{"compound": "Ge at the Σ3 (112)[1-10] symmetric tilt grain boundary in bcc W", "system": "one solute atom per 0.74 nm²", "method": "RPBE", "remark": "the same calculation in r2SCAN missed its lab check", "ΔE_seg for the most stable segregation site, bulk W substitutional reference (negative = attractive) [eV]": -0.44}